formula; space group; theory; lowest zone-centre optic mode frequency (negative when imaginary) [cm-1]; phonon-limited basal-plane resistivity at 300 K [micro-ohm cm]; ρph(300 K) along c [micro-ohm cm]; electron-phonon coupling parameter; 300 K electron mean free path [nm]
ZrWC2; P-6m2; r2SCAN meta-GGA; 161.6; 33.73; 17.81; 0.326; 13.14